Ga2Se2Te (space group #71), keeping the Sc2Se2Te lattice
functional: r²SCAN+SOC
density of states within about 0.2 eV of the Fermi level: 0.516 states/eV per atom

GaBP2 (space group #160), biaxially strained by +1% in the (0001) plane
functional: optPBE-vdW
volume: 17 Å³/atom

Y2HfTi3Ir4 (space group #21), +1.6% strain along [100], no Poisson relaxation
functional: GGA-PBEsol
lowest optical phonon at the zone centre (negative if imaginary): 62.12 cm⁻¹

In2Al4AsP3Sb2 (space group #5)
functional: TPSS
remark: doubtful: it includes the strain energy of another functional's geometry
energy of mixing from InAl2P2Sb and InAl2As2Sb in the Imm2 structure: -0.469 meV/atom

YZnGa2Al4 (space group #123)
functional: GGA-PBEsol
lowest optical phonon at the zone centre (negative if imaginary): 72.21 cm⁻¹

SrPbF6 (space group R-3m)
functional: RS-DDH
theoretical band gap: 7.5 eV

AgCuGa2S2Te2 (space group #5)
functional: PET-OMAD-S+D3(BJ) (machine-learned potential)
remark: without LO-TO splitting
highest zone-center phonon: 325 cm-1

V4SiC2S (space group #187)
functional: rSCAN
volume: 11 Å³/atom

TaNbPt2Au8 (space group C2/m)
functional: SG4
formation energy: -0.1 eV/atom

MgZrN2 (space group #166), biaxially strained by -1% in the (0001) plane
functional: r²SCAN+rVV10
energy relative to the unstrained cell: 4.048 meV/atom
mean in-plane stress, positive in tension: -5.509 GPa

1T-PtSe2, uniaxial strain ∥ [11-20]: +1.5%
functional: rVV10
lowest optical phonon at the zone centre (negative if imaginary): 146.3 cm⁻¹

Ru2Si (space group #139), keeping the Pt2Si lattice
functional: DFT-LDA
density of states within about 0.2 eV of the Fermi level: 1.248 states/eV per atom
mean Fermi velocity: 4.596 10⁵ m/s

HfTi2V6Mn3 (space group #71)
functional: r²SCAN-L
density of states within about 0.4 eV of the Fermi level: 1.040 states/eV per atom

Mg3PdZn2 (space group #123)
functional: PET-MAD-S 1.6 (machine-learned potential)
elastic constant C44: 58.57 GPa
Poisson's ratio (Hill average): 0.288

Pd8Te (space group #139), +2% strain along [001], no Poisson relaxation
functional: r²SCAN+SOC
density of states within about 0.2 eV of the Fermi level: 0.986 states/eV per atom

GdLiO2 (space group R-3m)
functional: HSE
volume: 16 Å³/atom